Computed values

compound; space group; case; theory; remark; result
diamond cubic silicon; -; Fe_i-In_Si pair, net spin moment: 4 μB for charge +1, 3 μB for charge 0; r²SCAN; "one charge would lose its carrier to a band; such barriers missed their lab check, and real ones can be far lower"; ΔEb for hole capture, q = 0 (classical, from potential energy curves along the configuration coordinate) 0.07 eV
monoclinic HfO2; P21/c; Ca on Hf's site next to interstitial H, net spin 0 μB at charge +1 and 1 μB at charge 0, in a metastable form at charge 0; HISS; "one charge is never the lowest (negative U); the carrier changes its orbital on the way; one vibration describes it poorly; the host also self-traps holes; such barriers missed their lab check, and real ones can be far lower"; ΔEb for hole capture, q = 0 (classical, from potential energy curves along the configuration coordinate) 0.88 eV
monoclinic ZrO2; P21/c; Ir on Zr's site, net spin 1 μB at charge 0 and 0 μB at charge -1; r²SCAN; such barriers missed their lab check, and real ones can be far lower; "classical electron-capture energy barrier from the crossing of the configuration-coordinate curves, initial charge 0 0.64 eV; Eb (Marcus), electron capture, q = 0 0.63 eV"
α-Al2O3; R-3c; As on Al's site, net spin 1 μB at charge -3 and 0 μB at charge -4, in a metastable form at charge -3; r²SCAN; "one charge is never the lowest (negative U); an unsure charge correction; the carrier changes its orbital on the way; such barriers missed their lab check, and real ones can be far lower"; "classical electron-capture energy barrier from the crossing of the configuration-coordinate curves, initial charge -3 0.08 eV; Eb (Marcus), electron capture, q = -3 0.03 eV"
diamond (carbon); -; W_C defect, net spin moment: 0 μB for charge -2, 1 μB for charge -3; HSE; "an unsure charge correction; such barriers missed their lab check, and real ones can be far lower"; "classical electron-capture energy barrier from the crossing of the configuration-coordinate curves, initial charge -2 0.09 eV; Eb (Marcus), electron capture, q = -2 0.07 eV"
HfSiO4; I41/amd; Si on Hf's site, net spin 1 μB at charge -1 and 0 μB at charge -2; r²SCAN; "from an extrapolated curve; such barriers missed their lab check, and real ones can be far lower"; ΔEb for hole capture, q = -2 (classical, from potential energy curves along the configuration coordinate) 2.28 eV
HZO; Pc; C_O defect, 2Hf+2Zr-coordinated O site (mean 2.19 Å), net spin polarization 0 μB in the +4 charge state and 1 μB in the +3 charge state, +4 state taken in its metastable configuration; HSE; "it has rearranged away from the named sites; from an extrapolated curve; such barriers missed their lab check, and real ones can be far lower"; classical electron-capture energy barrier from the crossing of the configuration-coordinate curves, initial charge +4 0.72 eV
tetragonal strontium titanate; -; Ag_Ti defect, net spin moment: 0 μB for charge +1, 1 μB for charge 0; HSE; "the same atoms are lower as another defect; one charge is never the lowest (negative U); the carrier changes its orbital on the way; depends on the cell's size; may include a distortion of the host itself; from an extrapolated curve; such barriers missed their lab check, and real ones can be far lower"; classical electron-capture energy barrier from the crossing of the configuration-coordinate curves, initial charge +1 0.36 eV